DFT results

With r2SCAN meta-GGA, we obtain for Cu4NiZn3 (C2/m, No. 12) a R at λ = 450 nm of 64 %, a R at λ = 550 nm of 71 %, a R at λ = 633 nm of 72 % and a R at λ = 650 nm of 73 %.

With r2SCAN meta-GGA, we obtain for CaCu3Ga2O12Ta2 (Pn-3, No. 201) a bulk elastic modulus of 221 GPa.

Calculations on YSc2ZrN4 (P2/m) with r2SCAN meta-GGA yield a hyperbolic bandwidth of 0.00 eV and a mean interband ε″ (800–2500 nm) of 0.78.

With r2SCAN meta-GGA, we obtain for Li2Ti2CoIrSi2 (P-4m2) an electron DOS effective mass of 3.1 m_e, a CB effective density of states at 300 K of 1.4e+20 cm^-3, an energy distance from the lowest conduction band to the next of 0.00 eV, a hole effective mass mh* of 1.8 m_e, a valence-band density-of-states effective mass of 3.3 m_e and an effective density of states in the valence band at 300 K of 1.5e+20 cm^-3.